Computed values

* a single W adatom on Al(111) with Ta in a quarter of its top layer: r2SCAN+rVV10 (remark: the added element's arrangement is assumed) shortest distance to an Al atom at the transition state of the lowest-barrier hop 2.35 Å, height above the topmost atom of the clean surface at the saddle point of the lowest-barrier hop 1.19 Å, abs(ms) of the adatom from Hirshfeld partitioning, saddle point of the lowest-barrier hop 1.14 μB